{"compound": "monoclinic HfO2(010) sandwiched between TiN(001) electrodes", "system": "O atom (bonded to 1 Al at 1.84 Å and 2 Hf at 2.07 to 2.19 Å; bonded to the added Al; 2.2 Å into the monoclinic HfO2(010) from the electrode's outer plane) at Al on Ti's site (0.4 Å outside the electrode's outer plane) in a stack", "method": "LAK ΔSCF on r2SCAN geometries", "remark": "atoms' shifts narrowly missed their lab check; one small model of the interface; the stack has a lower, rebuilt form; the shift's zero is unsure by a few tenths of an eV", "core-level O 1s binding-energy shift (relative to the mean line 3 to 5.5 Å from the metal in the monoclinic HfO2(010) without the defect) [eV]": -0.62}
{"compound": "HfO2/SiO2/Si(001)", "system": "O atom (bonded to 2 Si at 1.66 to 1.67 Å with an angle of 130°; bonded to the added Si; 0.4 Å into the amorphous HfO2 from the SiO2/HfO2 interface nearest the channel's lower face) at Si on Hf's site (charge 0; 1.9 Å into the amorphous HfO2 from the SiO2/HfO2 interface nearest the channel's lower face) in a stack", "method": "r2SCAN ΔSCF on HSE06 geometries", "remark": "atoms' shifts narrowly missed their lab check; one small model of the interface; includes a wider rearrangement of the stack", "core-level O 1s binding-energy shift (relative to the same atom without the defect) [eV]": 1.42}
{"compound": "hydroxylated (001) surface of anatase TiO2 with 4.7 terminal OH groups per nm²", "system": "O atom (bonded to C and Si; accepting an H bond from O) of intact adsorbed Si(nPr)(OMe)3, surface coverage 0.78 nm⁻²", "method": "PBEsol ΔSCF on r2SCAN+rVV10 geometries", "remark": "not checked against measurements; the real surface's full reconstruction is left out", "core-level O 1s binding-energy shift (relative to O bonded to C and Si in gaseous Si(nPr)(OMe)3) [eV]": -0.17}
{"compound": "p(2×2) asymmetric-dimer reconstruction of clean Ge(100)", "system": "O atom (bonded to O, and to Ge of the surface; one of 2 alike) of intact adsorbed O2, surface coverage 0.78 nm⁻²", "method": "r2SCAN ΔSCF on r2SCAN+rVV10 geometries", "remark": "not checked against measurements; at best metastable, as a reacted form is lower; less sure, as electrons probably drifted into a level that the hole pulls down", "core-level O 1s binding-energy shift (relative to O bonded to 2 H in gaseous H2O) [eV]": -4.19, "final-state (screening) part of the O 1s shift (relative to O bonded to 2 H in gaseous H2O) [eV]": -5.05}